Formula  Space group  System  Method  Remark  Formation energy [eV]
GaScN2  P-4m2  neutral H interstitial, 32-atom cell, from the pure elements  SevenNet-0 (machine-learned potential)  -  0.06
rocksalt PbSe  -  neutral Se_i defect, Pb-rich case, periodic cell with 32 atoms  r2SCAN+rVV10  doubtful: it includes the strain energy of another functional's geometry  3.20
ordered W0.5Mo0.5Se2  P-6m2, hexagonal  neutral Mo_W defect, 24-atom supercell at +0.75% equibiaxial strain parallel to (0001), pure elements as reservoirs  PBE+D3(BJ)  -  -0.38
Al3As2Sb  I-4m2  neutral Sb vacancy, 30-atom cell, from the pure elements  GGA-PBEsol  -  2.45
AlB2N3  Cm  neutral N vacancy (next to 1 B), 30-atom cell, from the pure elements  DFT-LDA  doubtful: it includes the strain energy of another functional's geometry  5.16
Cd3ZnS4  P3m1  neutral Zn interstitial, under -2.4% of biaxial strain in the (0001) plane (on the ordered crystal's own axes), 32-atom cell, from the pure elements  DFT-LDA  -  2.35
A15 Zr3Au  -  neutral C_i defect, Zr-rich case, periodic cell with 32 atoms  r²SCAN  -  1.15
Li2TaNbO6  R3, rhombohedral  neutral Li_Nb defect, 40-atom cell, μi = μi(pure element)  PET-OMat-S (machine-learned potential)  -  11.21
HfZr2N3  I4/mmm  neutral N vacancy (next to 4 Hf and 2 Zr), 30-atom cell, from the pure elements  GGA-PBE  doubtful: it includes the strain energy of another functional's geometry  3.25
Al4Hf2C5  R-3m, rhombohedral  neutral Va_C defect (next to 6 Hf), 33-atom cell, μi = μi(pure element)  PW91  doubtful: it includes the strain energy of another functional's geometry  1.67
BN  P-6m2, hexagonal  neutral Va_N defect (site 1 of 2), B-rich case, periodic cell with 36 atoms  r2SCAN+rVV10  -  5.49
Si2CGe  R3m, rhombohedral  neutral Ge_Si defect (4-fold site), 28-atom cell, μi = μi(pure element)  PET-MAD-S 1.6 (machine-learned potential)  -  0.56
CuPt-ordered InAlP2  R3m  neutral Al vacancy, 28-atom cell, from the pure elements  DFT-LDA  doubtful: it includes the strain energy of another functional's geometry  4.09
rocksalt CdS  -  neutral Va_S defect, Cd-rich case, periodic cell with 32 atoms  GGA-PBEsol  doubtful  1.10
NbWS2Se2  P3m1, trigonal  neutral Va_Se defect (next to 3 W), 24-atom cell, μi = μi(pure element)  PBE+D3(BJ)  -  3.41
In3Te4  Fd-3m  neutral Te-on-In antisite (6-fold site), 28-atom cell, In-rich  r²SCAN  -  2.72